Computed values

Within r²SCAN+U, V2F7 (space group C2/c) is found to have a magnetic moment per atom of 0.00 μ_B/atom.

Cu2Na3SbO6 (space group C2/m) was studied in r²SCAN+U, where its magnetic moment per atom equals 0.00 μ_B/atom.

MnF4 (space group P21/c) was studied in r²SCAN+U+rVV10, where its magnetic moment per atom equals 0.00 μ_B/atom.

Within r²SCAN+rVV10, Ca4PuTe5 (calcium plutonium telluride) (space group I4/mmm) is found to have a magnetic moment per atom of 0.60 μ_B/atom.